Task: estimate the r²SCAN result for an O atom (bonded to 2 In and 2 Zn; 3.61 Å from the defect) at an O vacancy holding two H (charge 0; as two H on metals; the missing O was bonded to 3 In and 1 Zn; nearest metals In at 2.0 Å, In at 2.1 Å, Zn at 2.5 Å, In at 2.6 Å and Zn at 3.2 Å) in amorphous In-Ga-Zn-O (In:Ga:Zn = 2:1:3) (remark: not checked against measurements; a learned potential made the glass; with the core hole its sign may differ).
Answer: ΔE_B(O 1s, initial state) with respect to the pristine-film O average -0.23 eV and O 1s BE shift (initial state only, same atom, defective minus pristine) 0.19 eV

Q: What does HSE06 give for a Rh substitutional on Hf in ferroelectric orthorhombic HfO2 (remark: less sure for a partly filled d or f shell; the carriers may be the host's own; a charge may not be stable; the host's gap may be too narrow)?
A: The (+1/+3) CTL above the VBM is 0.76 eV and the (+1/+3) CTL below the CBM is 5.33 eV.

Task: estimate the HSE06 result for the complex formed by a Zn substitutional on Ga and a C substitutional on O in β-Ga2O3 (charge 0, spin 1/2, on the Ga site with 4 O at a mean 1.84 Å and the O site with 3 Ga at a mean 1.87 Å, about C1 symmetry, nucleus: Ga with 4 O at 1.80 to 2.00 Å, 2.8 Å from the atom with the most spin) (remark: the isotropic part lacks core polarization).
Answer: principal value of A(⁶⁹Ga) closest to zero 73.2 MHz, middle principal value of A(⁶⁹Ga) by magnitude 74.2 MHz and largest-magnitude principal value of the ⁶⁹Ga hyperfine tensor 91.9 MHz

Task: estimate the HSE06 on r2SCAN geometries result for an In atom (bonded to 6 O at 2.14 to 2.45 Å) in am-In2O3 (quenched, defect-free, sample ID 5) (remark: such values missed their lab check, which had only other elements; a learned potential made the glass).
Answer: ¹¹⁵In quadrupolar coupling constant C_Q 268 MHz

Q: What does HISS give for the complex formed by a Sn substitutional on Si and a S substitutional on O in quartz (SiO2) (space group #154) (spin magnetic moments of 0 and 1 μB in charge states +2 and +1, respectively, metastable in charge state +2) (remark: it has rearranged away from the named sites; one charge is never the lowest (negative U); a lower electronic state was found; one vibration describes it poorly; such values missed their lab check)?
A: The Huang–Rhys S of the final charge state +2 after a vertical transition at the geometry of charge state +1 is 89, the 1D effective phonon energy ħΩ, charge +2, +2/+1 CCD is 29 meV, the Huang–Rhys S of the final charge state +1 after a vertical transition at the geometry of charge state +2 is 190 and the 1D effective phonon energy ħΩ, charge +1, +2/+1 CCD is 19 meV.

Task: estimate the HSE06 on r2SCAN geometries result for an O atom (bonded to 3 In and 1 Ga at 1.98 to 2.24 Å) in amorphous ternary oxide containing indium and gallium in a mole ratio of 1 to 2 (quenched, defect-free, sample ID 6) (remark: such values missed their lab check; a learned potential made the glass).
Answer: C_Q (e²qQ/h) of ¹⁷O 3.57 MHz

Task: estimate the optB88-vdW//rev-vdW-DF2 result for the reaction TiCpCl* → Ti(Cp)* + Cl* on Si/Ti-terminated Ti5Si3(0001) (remark: the same calculation in rev-vdW-DF2 missed its lab check; the program warned about an electronic state).
Answer: forward barrier E_a,fwd, referenced to the adsorbed reactant 0.42 eV

Task: estimate the rev-vdW-DF2//r2SCAN+rVV10 result for aniline adsorbed on chlorinated α-Al2O3(0001), with 5.1 terminal Cl and 5.1 bridging OH per nm² (coverage 0.73 per nm², intact) (remark: not checked against measurements; distant slab atoms move, so it may depend on the cell's size; at best metastable, as a reacted form is lower in r2SCAN+rVV10).
Answer: electronic adsorption energy ΔE_ads, exothermic negative -0.74 eV